crystal & system & method & remark & minimum W–F bond length [Å] & longest W–F bond length [Å] & distance from adsorbate W to the bonded surface O atom [Å] & vertical position with respect to the top non-H surface atom prior to adsorption [Å] \\
\hline
4H-SiC(0001), with one OH on each top Si atom & W atom (in F5W; bonded to 5 F, and to O of the surface) of the adsorbed product of the step O-H* + WF6 → O-WF5* + HF, coverage 1.02 per nm² & r²SCAN+rVV10 & an idealized termination; the product may have lower forms & 1.83 & 1.88 & 1.85 & 2.0 \\